Calculations on an O vacancy with added H and F near the interface of HfO2/SiO2 on Si0.75Ge0.25(001) strained to Si (0.1 Å into the amorphous SiO2 from interface 1, the upper (001) face of Si0.75Ge0.25 against SiO2) with r²SCAN (remark: one site in one model; this method missed its lab check) yield a Si-H bond length, charge state 0 of 1.487 Å, a Si-H stretch harmonic vibrational frequency in the 0 charge state of 2157 cm^-1, a fundamental Si-H stretch frequency (anharmonic), charge state 0 of 2075 cm^-1, a harmonic ν(Si-D) at q = 0 of 1552 cm^-1 and an anharmonic Si-D stretching frequency, charge state 0 of 1509 cm^-1.